DFT results

We ran HSE06 on Pt on Si's site next to S on Si's site in diamond cubic Si (space group Fd-3m) (charge +1, spin 1/2, about C1 symmetry, nucleus: Si with 1 Pt at 2.33 Å and 3 Si at 2.34 to 2.41 Å, 2.33 Å from the atom with the most spin) (remark: the isotropic part lacks core polarization) and found that its ²⁹Si isotropic hf coupling (Axx + Ayy + Azz)/3 is -36.7 MHz and its anisotropic ²⁹Si hyperfine constant b (A∥ = a + 2b) is -7.44 MHz.